scalar-relativistic MP2 run on scandium–silver neutral-atom pair in isolation, b = 0 trajectory on the lowest electronic state found, as a function of relative translational energy (remark: not checked against measurements) finished: closest-approach distance at 1 eV = 1.954 Å, closest-approach distance at 3 eV = 1.815 Å, closest-approach distance at 10 eV = 1.577 Å, closest-approach distance at 30 eV = 1.327 Å, closest-approach distance at 100 eV = 1.049 Å, closest-approach distance at 300 eV = 0.815 Å
scalar-relativistic PBE0 run on an isolated pair of neutral Na and Tl atoms, lowest electronic state found, head-on collision, by centre-of-mass energy (remark: not checked against measurements; lacks spin-orbit coupling, which matters here) finished: closest-approach distance at 1 eV = 2.207 Å, closest-approach distance at 3 eV = 1.956 Å, closest-approach distance at 10 eV = 1.620 Å, closest-approach distance at 30 eV = 1.326 Å, closest-approach distance at 100 eV = 1.038 Å
scalar-relativistic CCSD(T) run on titanium–osmium neutral-atom pair in isolation, b = 0 trajectory on the lowest electronic state found, as a function of relative translational energy (remark: not checked against measurements) finished: closest-approach distance at 300 eV = 0.841 Å, closest-approach distance at 1000 eV = 0.628 Å, closest-approach distance at 3000 eV = 0.4497 Å
scalar-relativistic Hartree-Fock run on boron–nitrogen neutral-atom pair in isolation, b = 0 trajectory on the lowest electronic state found, as a function of relative translational energy (remark: not checked against measurements) finished: closest-approach distance at 1000 eV = 0.1893 Å, closest-approach distance at 3000 eV = 0.0971 Å